Simulation summary

Cm AlGa3N4(010) [wurtzite (11-20)] on I-42d AgGaS2(103) by r²SCAN+rVV10 with HSE06 band edges => hole barrier from AlGa3N4 into AgGaS2 -0.574 eV, electron barrier from AgGaS2 into AlGa3N4 0.888 eV
Fm-3m LiBr(110) on Cc Ga2Se3(010) by r²SCAN+rVV10 => W_sep 0.670 J/m^2, shortest interfacial contact distance 2.46 angstrom, interface dipole barrier -0.0255 eV
TiRu(110) (Pm-3m)/ZrO2(100) (P42/nmc) by r²SCAN+rVV10 (remark: this method failed a lab check: work of separation) => W_sep 2.07 J/m^2
In0.25Ga0.75As/In0.25Al0.75As on In0.25Ga0.75As(001) by HSE06 with spin–orbit coupling => electron barrier from In0.25Ga0.75As into In0.25Al0.75As 0.652 eV, hole barrier from In0.25Ga0.75As into In0.25Al0.75As 0.396 eV, calculated Eg(In0.25Ga0.75As) 0.883 eV, calculated Eg(In0.25Al0.75As) 1.93 eV
Ti2Ta2V6GaAl3C6 (P-6m2) by r2SCAN meta-GGA => mean atomic volume 12.0 Å3/atom
ML SnO contacted by HfN(100) by r²SCAN+rVV10 => rigid work of separation 1.09 J/m^2, interlayer distance 2.97 angstrom, WF of the contact 2.25 eV, change in E_vac after adding the 2D layer 1.30 eV
RuB (P-6m2) by r2SCAN meta-GGA => formation enthalpy -0.36 eV/atom
Fm-3m AgCl(100) on Fm-3m NaCl(100) by r²SCAN+rVV10 => W_sep 0.634 J/m^2, shortest interfacial contact distance 2.75 angstrom, interface dipole barrier 0.655 eV